Calculated properties

Crystal; Space group; System; Functional; Remark; q_Bader [e]; d_min(In-P) [Å]
cubic indium phosphide (InP); No. 216; (111)-oriented surface, In atom 2.22 Å beneath the outermost atom on one side of a stepped slab, thickness 20.5 Å, in-plane cell 8.35 Å × 8.35 Å, cell angle 60°; DFT-r2SCAN; may depend on the slab's thickness; 0.91; 2.521